Simulation summary

a-SiO2 with a surface OH coverage of 4.1 per nm², reaction O-H* + Ru(EtCp)2 → O-Ru(EtCp)* + EtCpH (Ru(EtCp)2 = bis(ethylcyclopentadienyl)ruthenium) at a full inhibitor layer of pivalic acid (bound by tBuCOOH + OH* → C5H9O2* + H2O; 2.8 per nm²), in-plane cell area 1.45 nm², pressure of the gas 10 Pa
functional: transition-state theory on optB88-vdW//r2SCAN+rVV10
remark: not checked against measurements; one patch of a glass that a learned potential made; the slab has a lower form; with estimated vibrations
Arrhenius activation energy referenced to the adsorbed state at 250 °C: 3.13 eV
log10 k_fwd (k_fwd in s⁻¹, adsorbed reactant) at 250 °C: -19.1
log kb (base 10, backward reaction, s⁻¹) at 250 °C: 5.9
lg of the reactive collision probability at the surface at 250 °C: -29.3

clean TiN (100) facet, reaction MoCl5 → MoCl4* + Cl* at a full inhibitor layer of butyltrihydroxysilane (bound by Si(nBu)(OH)3 → SiC4H11O3* + ½ H2; 5.6 per nm²), in-plane cell area 1.78 nm², pressure of the gas 10 Pa
functional: transition-state theory on optB88-vdW//r2SCAN+rVV10
remark: not checked against measurements; a surface atom is drawn up, over an unknown barrier; from a constrained structure, not a true saddle; its electronic state is in doubt; the adsorbed precursor is ionized, so this holds only at about one per cell; with estimated vibrations
Arrhenius activation energy referenced to the adsorbed state at 400 °C: 5.47 eV
log10 k_fwd (k_fwd in s⁻¹, adsorbed reactant) at 400 °C: -30.1

bare W(110) slab, reaction WCl5 → WCl4* + Cl* at a full inhibitor layer of acetylacetone (enol) (bound by Hacac → C5H7O2* + ½ H2; 2.7 per nm²), less one molecule per cell,, in-plane cell area 1.48 nm², pressure of the gas 10 Pa
functional: transition-state theory on optB88-vdW//r2SCAN+rVV10
remark: not checked against measurements; with estimated vibrations
Arrhenius activation energy referenced to the adsorbed state at 400 °C: 0.32 eV
log10 k_fwd (k_fwd in s⁻¹, adsorbed reactant) at 400 °C: 10.8
log kb (base 10, backward reaction, s⁻¹) at 400 °C: 12.9
log10 of the site-normalised forward rate (s⁻¹) at 400 °C, reverse step neglected: 4.0

amorphous Al2O3 with 7.2 OH per nm², reaction O-H* + AlMe3 → O-AlMe2* + CH4 (AlMe3 = trimethylaluminium) at a full inhibitor layer of (dimethylamino)trimethylsilane (bound by SiMe3(NMe2) + H* → SiC3H9* + C2H7N; 2.7 per nm²), less one molecule per cell,, 1.11 nm² cell, gas at 10 Pa
functional: transition-state theory on HSE06-D3(BJ)//r2SCAN+rVV10
remark: not checked against measurements; one patch of a glass that a learned potential made; the slab has a lower form; with estimated vibrations
Arrhenius activation energy referenced to the adsorbed state at 250 °C: 0.27 eV
log10 k_fwd (k_fwd in s⁻¹, adsorbed reactant) at 250 °C: 10.5
log kb (base 10, backward reaction, s⁻¹) at 250 °C: -7.8
kB T² d ln k_des/dT for the gaseous product at 250 °C: 0.17 eV
250 °C desorption rate constant of the gaseous product, as log10(k/s⁻¹): 11.5
lg of the reactive collision probability at the surface at 250 °C: 0.0

bare Ru(0001), reaction Hf(OiPr)4 → C12H27HfO4* + H* (by C-H scission; Hf(OiPr)4 = tetraisopropoxohafnium) at a full inhibitor layer of (dimethylamino)trimethylsilane (bound by SiMe3(NMe2) → SiC5H14N* + ½ H2; 1.9 per nm²), less one molecule per cell,, 1.57 nm² cell, gas at 10 Pa
functional: transition-state theory on optB88-vdW//r2SCAN+rVV10
remark: not checked against measurements; with estimated vibrations
Arrhenius activation energy referenced to the adsorbed state at 250 °C: 0.84 eV
log10 k_fwd (k_fwd in s⁻¹, adsorbed reactant) at 250 °C: 5.0
log kb (base 10, backward reaction, s⁻¹) at 250 °C: 6.1
lg of the reactive collision probability at the surface at 250 °C: 0.0

amorphous Si3N4 with surface densities of 4.3 NH2 and 4.3 NH per nm², reaction N-H* + Ru(EtCp)2 → N-Ru(EtCp)* + EtCpH (Ru(EtCp)2 = bis(ethylcyclopentadienyl)ruthenium) at a full inhibitor layer of HCOOH (bound by HCOOH + NH2* → CHO2* + NH3; 4.3 per nm²), in-plane cell area 1.16 nm², pressure of the gas 10 Pa
functional: transition-state theory on HSE06-D3(BJ)//r2SCAN+rVV10
remark: not checked against measurements; its edge-sharing tetrahedra may be unusually reactive; one patch of a glass that a learned potential made; the slab has a lower form; with estimated vibrations
Arrhenius activation energy referenced to the adsorbed state at 250 °C: 3.12 eV
log10 k_fwd (k_fwd in s⁻¹, adsorbed reactant) at 250 °C: -17.1
log kb (base 10, backward reaction, s⁻¹) at 250 °C: 3.8
kB T² d ln k_des/dT for the gaseous product at 250 °C: 1.12 eV
250 °C desorption rate constant of the gaseous product, as log10(k/s⁻¹): 7.6
lg of the reactive collision probability at the surface at 250 °C: -25.1

bare Mo(110) slab, reaction Mo(cht)(CO)3 → Mo(cht)(CO)3* (between the inhibitors; Mo(cht)(CO)3 = tricarbonyl(cycloheptatriene)molybdenum) at a full inhibitor layer of ethanol (bound by EtOH → C2H5O* + ½ H2; 5.9 per nm²), less one molecule per cell,, in-plane cell area 1.54 nm², pressure of the gas 10 Pa
functional: transition-state theory on r2SCAN+rVV10
remark: not checked against measurements; from a constrained structure, not a true saddle; the inhibitors move aside, over an unknown barrier; the reference layer relaxed to a lower form; the top may be a constrained point on the way into the layer; with estimated vibrations
Arrhenius activation energy referenced to the adsorbed state at 250 °C: 0.99 eV
base-10 logarithm of the Arrhenius A factor for reaction from the adsorbed precursor state in s⁻¹ at 250 °C: 10.1
log10 k_fwd (k_fwd in s⁻¹, adsorbed reactant) at 250 °C: 0.6
log kb (base 10, backward reaction, s⁻¹) at 250 °C: -34.0
lg of the reactive collision probability at the surface at 250 °C: -12.6

a-HfO2 with a surface OH coverage of 6.7 per nm², reaction O-H* + HfCl4 → O-HfCl3* + HCl at a full inhibitor layer of aniline (bound by aniline + OH* → C6H6N* + H2O; 4.2 per nm²), in-plane cell area 1.19 nm², pressure of the gas 10 Pa
functional: transition-state theory on r2SCAN+rVV10
remark: not checked against measurements; one patch of a glass that a learned potential made; with estimated vibrations
Arrhenius activation energy referenced to the adsorbed state at 250 °C: 1.15 eV
base-10 logarithm of the Arrhenius A factor for reaction from the adsorbed precursor state in s⁻¹ at 250 °C: 13.1
log10 k_fwd (k_fwd in s⁻¹, adsorbed reactant) at 250 °C: 2.0
log kb (base 10, backward reaction, s⁻¹) at 250 °C: -1.0
kB T² d ln k_des/dT for the gaseous product at 250 °C: 0.18 eV
log10 of the pre-exponential of the product desorption step in s⁻¹ at 250 °C: 14.2

bare Cu(111), reaction [C8H17S]* + Ru(EtCp)2 → EtCp* + [C8H17S]Ru(EtCp) (Ru(EtCp)2 = bis(ethylcyclopentadienyl)ruthenium) at a full inhibitor layer of 1-octanethiol (bound by OctSH → C8H17S* + ½ H2; 6.1 per nm²), 1.48 nm² cell, gas at 10 Pa
functional: transition-state theory on optB88-vdW//r2SCAN+rVV10
remark: not checked against measurements; an inhibitor lifts off the surface, over an unknown barrier; from a constrained structure, not a true saddle; with estimated vibrations
Arrhenius activation energy referenced to the adsorbed state at 250 °C: 8.70 eV
log10 k_fwd (k_fwd in s⁻¹, adsorbed reactant) at 250 °C: -69.9
lg of the reactive collision probability at the surface at 250 °C: -82.9